## LiCa$_{2}$CuSb$_{4}$ (lithium calcium copper antimonide) (P$\bar{4}$m2)
r2SCAN+rVV10 results
formation energy per atom: -0.65 eV/atom

## AcTh$_{2}$BiSb$_{2}$ (actinium thorium bismuth antimonide) (P$\bar{3}$m1)
r²SCAN results
formation energy per atom: -1.12 eV/atom

## CaCl$_{2}$ (calcium chloride) (P4/nmm), NM calculation
r2SCAN+rVV10 results
formation energy per atom: -2.71 eV/atom
experiment: CaCl2 (CaCl2 type, Pnnm): formation enthalpy = -796 kJ/mol

## Li$_{2}$Ca$_{4}$Si$_{2}$O$_{9}$ (I$\bar{4}$2m)
r²SCAN results
formation energy per atom: -3.07 eV/atom

## KrCl2 (Ibam)
r2SCAN+D3 results
formation energy per atom: -0.14 eV/atom

## intermetallic LiMg$_{2}$Ga (Fm$\bar{3}$m)
PBE results
formation energy per atom: -0.18 eV/atom

## ordered Ga$_{0.5}$Al$_{0.5}$Sb (P$\bar{4}$m2)
HSE06 results
formation energy per atom: -0.27 eV/atom

## intermetallic LiSrBi (F$\bar{4}$3m)
HSE06 results
formation energy per atom: -0.81 eV/atom